Within r²SCAN, La2Be4O7 (P312) is found to have a theoretical minimum direct band gap of 4.21 eV.

Zn2NI (Pnma) was studied in HSE, where its theoretical minimum direct band gap equals 2.99 eV.

As4S4·2H2O (P1) was studied in r²SCAN+D4, where its theoretical minimum direct band gap equals 2.56 eV.

Within r²SCAN, Be3BO3F3 (Cmc21) is found to have a theoretical minimum direct band gap of 7.53 eV.

Within HSEsol, CdTl4F6 (I4/mmm) is found to have a theoretical minimum direct band gap of 4.00 eV, a ρ of 7.96 g/cm^3 and a decomposition energy (negative if stable) of 18 meV/atom.

TlAsTeO6 (P-31c) was studied in HSE, where its theoretical minimum direct band gap equals 3.47 eV.

BaSrHg2O4 (Pnnm) was studied in HSE, where its theoretical minimum direct band gap equals 3.97 eV.

Within r²SCAN+rVV10, ScTl5O4 (P2/c) is found to have a theoretical minimum direct band gap of 1.20 eV.